| Crystal | Symmetry | Method | Density of states within about 0.4 eV of the Fermi level [states/eV per atom] |
|---|---|---|---|
| molybdenum disulfide (MoS2) | R-3m, no. 166 | r2SCAN+D3(BJ) | 0.437 |